{"compound": "α-cristobalite SiO2(101) with 4.9 single silanols per nm²", "system": "etch step (*O)Si(CH3)3 + HF(g) + H2O(g) → *OH + H2O(g) + SiF(CH3)3(g) (HF breaking the last Si-O back bond, with H2O as the proton's relay), 1.63 nm² cell", "method": "r2SCAN+rVV10", "Si-F distance at the transition state (a bond that the reaction forms) [Å]": 1.90, "O-H distance at the TS (shorter of the two bonds formed) [Å]": 1.04, "transition-state O-H distance, longer of the two bonds made [Å]": 1.19, "fluorine–hydrogen separation in the transition state for the bond that breaks [Å]": 1.39, "oxygen–hydrogen separation in the transition state for the bond that breaks [Å]": 1.23, "silicon–oxygen separation in the transition state for the bond that breaks [Å]": 1.86}